Calculated properties

compound  symmetry  case  method  remark  result
CrFe3Li4O8  P-4m2  -  r²SCAN+U  -  shear modulus 97 GPa; Young's modulus 237 GPa
Y4In2Se7  C2/m  (001) surface  r²SCAN+rVV10  may be polar  surface energy 0.66 J/m²
F3NU  P212121  ISPIN = 1  r²SCAN+rVV10  -  density 7.87 g/cm³; cohesive energy 5.58 eV/atom
O12Sc4Ti3  P-1  N incorporated on the O sublattice  the study of a defect (r²SCAN, along one configuration coordinate)  -  defect's Huang-Rhys factor 18.5; room-temperature width of the acceptor's emission band 0.68 eV
BBe4PS4(152) surface  Pmn21  -  r2SCAN  -  surface energy 0.86 J/m²
Cu13Nb6O36Ta6  C2/m  compare: mixture  PBEsol  -  volume in PBEsol 13.72 Å³ per atom; formation energy in PBEsol -1.983 eV per atom; largest moment on an atom in PBEsol 0.05 μB
CoPaSn  F-43m  -  r2SCAN  -  net moment 0.00 μB per atom
BiLi3O6Zn2  C2/m  -  r2SCAN  -  volume 10.1 Å³ per atom
ScTaN2  P63/mmc  (10-11) surface  r2SCAN  -  surface energy 2.72 J/m²
BaO6Pa2  C2/m  -  r2SCAN  -  density 8.75 g/cm³; energy above competing phases -24 meV/atom; cohesive energy 7.33 eV/atom
Al11Cs3O18  P21/m  -  r²SCAN+rVV10  -  mean surface energy of the equilibrium shape 0.57 J/m²; share of the equilibrium shape on its main form of face 70 %; flatness of the equilibrium shape 4.48; elongation of the equilibrium shape 1.08; sphericity of the equilibrium shape 0.62; formation energy of a 5 nm particle -3.041 eV per atom
Ag2Al2PbS8Sn3  P21  In incorporated on the Sn sublattice  derived from HSE06, and from the study of a defect (r²SCAN+rVV10, against HSE06's band edges)  -  distance of the dopant's acceptor level from the nearer band edge 1.04 eV
Ti3Zn2N2  P-3m1  (0001) surface  r2SCAN  -  work function 4.43 eV
SbSn4Te2(0001) surface  R-3m  -  PBEsol  -  surface energy 0.12 J/m²
O5OsTl2  P21/c  -  r2SCAN  -  energy above competing phases 38 meV/atom
BaLaNO3Si(010) surface  Pnma  -  r2SCAN  -  surface energy 1.00 J/m²
BiSbTeS2  Pnma  -  HSE06  -  calculated least direct gap 1.40 eV; calculated band gap with spin-orbit coupling 0.92 eV
FeMnSiV(100) surface  F-43m  ISPIN = 1  r2SCAN  -  surface energy 3.92 J/m²
hafnium titanate(001) surface  C2/m  on: cation  r2SCAN  -  adsorption energy of H2O on a metal or metalloid ion -0.85 eV; adsorption energy of NH3 on a metal or metalloid ion -1.12 eV; adsorption energy of H2O on a metal or metalloid ion less that of NH3 0.27 eV
InZnZr(11-20) surface  P63/mmc  -  r2SCAN  -  surface energy 1.34 J/m²
CaBiReO6  P-421m  -  r2SCAN  -  volume 15.4 Å³ per atom
Ca2SnSrTe4  Cm  -  r2SCAN  -  net moment 0.00 μB per atom
Al4GeIrScSi  R3m  interstitial He  r2SCAN  -  binding energy of one added He atom -1.19 eV; volume that one added He atom takes up 4.0 Å³; change of the cell's net moment with one He atom added 0.00 μB
O9V4  C2/m  -  r2SCAN  the magnetic order is undecided  net moment 0.15 μB per atom